Calculated properties

Formula  Symmetry  Case  Theory  Remark  Result
Ir  Fm-3m, cubic  suspended (110)-oriented film, 1.36 nm in thickness,, thickness of 10 atomic planes  PBEsol + non-self-consistent spin-orbit coupling on rescaled r2SCAN geometries  -  density of states at the Fermi level 1.23 states/(eV atom)
Ru2Al3  I4/mmm, tetragonal  O atoms randomly occupying interstitial sites, defect-to-lattice-site ratio 12.0:100  LDA on PBEsol geometries  a cell changed shape, which a film might not allow  density of states at the Fermi level 0.31 states/(eV atom)
RuAl  Pm-3m, cubic  unsupported nanowire of diameter 0.96 nm with its axis along [111], made, 28-atom Al14Ru14 repeat unit  RPBE on rescaled r2SCAN geometries  functionals differ widely on its moments  density of states at the Fermi level 1.09 states/(eV atom)
IrSi  Pnma  free-standing 0.42 nm thick (101) film, 6 atomic layers, both faces Ir-terminated and cut 0.21 Å above the next Si layer  DFT (r2SCAN)  partly reconstructed from the ideal cut  density of states at the Fermi level 0.401 states/(eV atom)
TaSi2  P6222, hexagonal  Ta randomly substituted for Si, concentration 5% on the silicon sublattice, 3.2 per 100 sites overall  LDA on PBEsol geometries  -  density of states at the Fermi level 0.39 states/(eV atom)
Mo5Si3  I4/mcm, tetragonal  vacancies created by randomly removing Mo atoms, concentration 10% on the molybdenum sublattice, 6.2 per 100 sites overall  DFT (PBEsol)  -  density of states at the Fermi level 0.61 states/(eV atom)
CuAl  C2/m, monoclinic  Cu randomly substituted for Al, concentration 6% on the aluminum sublattice, 3.0 per 100 sites overall  r2SCAN on PBEsol geometries  -  density of states at the Fermi level 0.21 states/(eV atom)
MoSi2  I4/mmm, tetragonal  suspended (001)-oriented film, 1.17 nm in thickness,, 9 atomic layers, Si termination top and bottom, bulk-truncated d_12(Si–Mo) = 1.29 Å, ordered F adatoms (9.7 nm⁻²) on the top face only  PBEsol on rescaled r2SCAN geometries  -  density of states at the Fermi level (per atom of the conductor) 0.317 states/(eV atom)